Calculated properties

We ran DD-r2SCAN on tellurium substituting for oxygen in monoclinic hafnium oxide (at the O site with 3 Hf neighbors (average distance 2.08 Å), spin moment 1 μB in the +3 charge state and 0 μB in the +2 charge state, with the +3 charge state in a metastable structure) (remark: it has rearranged away from the named sites; one charge is never the lowest (negative U); the host also self-traps holes; such values missed their lab check) and found that its luminescence band width at 0 K for capture of a hole by the defect with charge +2 is 0.49 eV.

When rhenium at a substitutional site in diamond cubic silicon [Fd-3m, No. 227] (spin magnetic moments of 2 and 1 μB in charge states +1 and 0, respectively) is calculated with HISS (remark: such values missed their lab check), the photoluminescence linewidth at 0 K for recombination of a conduction-band electron with the defect in charge state +1 is 0.12 eV and the luminescence band width at 0 K for capture of a hole by the defect with charge 0 is 0.12 eV.